amorphous SiO₂ surface bearing 4.1 OH groups per nm², reaction O-H* + Hf(MeCp)2Me(OMe) → O-Hf(MeCp)2(OMe)* + CH4 (Hf(MeCp)2Me(OMe) = methoxo(methyl)bis(methylcyclopentadienyl)hafnium) at a full inhibitor layer of bis(dimethylamino)dimethylsilane (bound by SiMe2(NMe2)2 + H* → SiC4H12N* + C2H7N; 2.1 per nm²), less one molecule per cell,, 10 Pa gas pressure, 1.45 nm² cell / transition-state theory on optB88-vdW//r2SCAN+rVV10 (remark: not checked against measurements; one patch of a glass that a learned potential made; the reference layer relaxed to a lower form; the slab has a lower form; with estimated vibrations) / base-10 logarithm of the per-site net rate in s⁻¹ at 150 °C, assuming no competing reactions -2.7 / base-10 logarithm of the per-site net rate in s⁻¹ at 250 °C, assuming no competing reactions -2.9 / base-10 logarithm of the per-site net rate in s⁻¹ at 350 °C, assuming no competing reactions -3.0